Simulation summary

With PBEsol, we obtain for RhCu2Al2 (Cm) a near-Fermi-level density of states (DOS, window half-width ≈ 0.2 eV) of 0.321 states/eV per atom, a G_Hill of 59.54 GPa, a VRH Young's modulus of 159.1 GPa, a polarization-averaged intraband plasma energy of 5.057 eV, a (ρλ)_avg over directions of 12.42 10⁻¹⁶ Ω m² and a polycrystalline Poisson's ratio ν (Hill average) of 0.336.
Calculations on CdHe2TiF6 (Fm-3m) with PBEsol yield a G_Hill of 24.93 GPa, a VRH Young's modulus of 67.49 GPa, an elastic stiffness coefficient c11 of 171.8 GPa, an elastic stiffness coefficient c12 of 29.32 GPa and an elastic stiffness coefficient c44 of 10.06 GPa.